Task: estimate the optB88-vdW//rev-vdW-DF2 result for Rh(hfac)(CO)2 adsorbed on Rh(211) precovered with 1.1 hfac per nm² (1.78 nm² cell, hfac: hexafluoroacetylacetonate) (remark: the same calculation in rev-vdW-DF2 missed its lab check on clean surfaces).
Answer: adsorption energy E_ads (negative = bound) -3.36 eV

Q: What does r2SCAN+rVV10//rev-vdW-DF2 give for CH3CHCHN(CH3)CH3 on Al/Cu-terminated θ-CuAl2(101) (remark: the same calculation in rev-vdW-DF2 missed its lab check)?
A: The adsorption energy E_ads (negative = bound) is -1.12 eV and the ΔEf (vs. CH4(g), NH3(g), H2(g)) is 4.52 eV.